Li3Ce3BeB2 (No. 189) was studied in phonons alone in r²SCAN, at 300 K, where its r2SCAN electron mean free path at 300 K equals 1.3 nm. Within phonons alone in r²SCAN, at 300 K, AuPbSb (No. 186) is found to have a r2SCAN electron mean free path at 300 K of 5.9 nm. PdCu3Be2 (No. 123) was studied in phonons alone in r²SCAN, at 300 K, where its r2SCAN electron mean free path at 300 K equals 14.4 nm. Y2AsTe (No. 194) was studied in phonons alone in r²SCAN, at 300 K, where its r2SCAN electron mean free path at 300 K equals 8.2 nm. ZrSiS (P4/nmm) was studied in phonons alone in r²SCAN, at 300 K, where its r2SCAN electron mean free path at 300 K equals 26.7 nm. Within phonons alone in r²SCAN, at 300 K, Hf4GaAlC2 (No. 187) is found to have a r2SCAN electron mean free path at 300 K of 10.2 nm. NaMg2Pd2Pt (No. 123) was studied in phonons alone in r²SCAN, at 300 K, where its r2SCAN electron mean free path at 300 K equals 42.7 nm. Within phonons alone in r²SCAN, at 300 K, NbN (No. 189) is found to have a r2SCAN electron mean free path at 300 K of 27.7 nm. Zr3TiPb2C2 (P3m1) was studied in phonons alone in r²SCAN, at 300 K, where its r2SCAN electron mean free path at 300 K equals 7.1 nm. LaMg2Si2 (No. 123) was studied in phonons alone in r²SCAN, at 300 K, where its r2SCAN electron mean free path at 300 K equals 11.8 nm. Within phonons alone in r²SCAN, at 300 K, HfTiZnB2 (No. 38) is found to have a r2SCAN electron mean free path at 300 K of 15.4 nm. BaIn4 (No. 139) was studied in phonons alone in r²SCAN, at 300 K, where its r2SCAN electron mean free path at 300 K equals 11.6 nm. Within phonons alone in r²SCAN, at 300 K, TiSi (No. 63) is found to have a r2SCAN electron mean free path at 300 K of 14.8 nm. LiMg2Pt2Sb2 (P-4m2) was studied in phonons alone in r²SCAN, at 300 K, where its r2SCAN electron mean free path at 300 K equals 15.3 nm. Within phonons alone in r²SCAN, at 300 K, TiVMoB2 (No. 26) is found to have a r2SCAN electron mean free path at 300 K of 19.8 nm. Within phonons alone in r²SCAN, at 300 K, TcRh4 (R-3m) is found to have a r2SCAN electron mean free path at 300 K of 5.5 nm. Within phonons alone in r²SCAN, at 300 K, Zr2SiSb3 (No. 115) is found to have a r2SCAN electron mean free path at 300 K of 9.9 nm. Within phonons alone in r²SCAN, at 300 K, Ca2N (No. 164) is found to have a r2SCAN electron mean free path at 300 K of 38.7 nm. Ti2CdC MAX phase was studied in phonons alone in r²SCAN, at 300 K, where its r2SCAN electron mean free path at 300 K equals 9.4 nm. YbAlSi (No. 109) was studied in phonons alone in r²SCAN, at 300 K, where its r2SCAN electron mean free path at 300 K equals 7.3 nm. Within phonons alone in r²SCAN, at 300 K, Li2Au3Sn (No. 164) is found to have a r2SCAN electron mean free path at 300 K of 7.1 nm. YCdSi (I4/mmm) was studied in phonons alone in r²SCAN, at 300 K, where its r2SCAN electron mean free path at 300 K equals 14.7 nm. Within phonons alone in r²SCAN, at 300 K, Pt2TlSb (P-6m2) is found to have a r2SCAN electron mean free path at 300 K of 9.6 nm. Within phonons alone in r²SCAN, at 300 K, CaSnAs (No. 129) is found to have a r2SCAN electron mean free path at 300 K of 8.1 nm.